DFT results

rev-vdW-DF2 run on Ir(CH₂CHCH₂)(CH₂CHCH)(ads) → Ir(CH₂CHCH₂)(ads) + CH₂CHCH(ads) on Ir(111) finished: stretched Ir-C bond length in the TS geometry (bond breaking) = 2.75 Å, modulus of the imaginary harmonic frequency of the transition structure on a rigid slab = 161 cm^-1, q_Bader(ads) at the TS = -0.08 e, ΔZPE‡ (forward) = -0.03 eV